Calculated properties

We ran ωB97X-D3(BJ) on the gas-phase protolysis Rh(EtCp)(chd) + HBr → Rh(chd)Br + EtCpH (EtCpH: 1-ethylcyclopentadiene, chd: 1,3-cyclohexadiene) and found that its r(Rh–C) of the reacting bond in the first reactant is 2.21 Å, its Rh–C Mayer bond order in the first reactant (reacting bond) is 1.84, its Hirshfeld partial charge on the Rh atom of the first reactant is 0.33 e, its H–Br bond length (reacting bond, second reactant) is 1.42 Å and its Mayer bond order of the second reactant's reacting hydrogen–bromine bond is 0.99.

When the gas-phase Cp protonolysis CpRh(CH2=CHCH=CH2) + CH₃SH → Rh(CH₂CHCHCH₂)(CH₃S) + CpH is calculated with ωB97X-D3(BJ), the r(Rh–C) of the reacting bond in the first reactant is 2.20 Å, the Rh–C Mayer bond order in the first reactant (reacting bond) is 1.89, the Hirshfeld partial charge on the Rh atom of the first reactant is 0.34 e, the H–S bond length (reacting bond, second reactant) is 1.34 Å and the Mayer bond order of the second reactant's reacting hydrogen–sulfur bond is 0.98.

We ran ωB97X-D3(BJ) on the gas-phase ligand exchange RhH(CO)4 + In(CH3)3 → Rh(CH3)(CO)4 + InH(CH3)2 and found that its distance between the newly bonded Rh and C atoms in the first product is 2.13 Å, its Mayer bond index for the Rh-C bond formed in the first product is 0.88, its Hirshfeld charge q(Rh) in the first product is 0.21 e, its r_In–H (new bond in product 2) is 1.74 Å, its Mayer's bond order for the new indium-hydrogen bond in the second-listed product is 0.93 and its net charge on In in the second product from Hirshfeld population analysis is 0.55 e.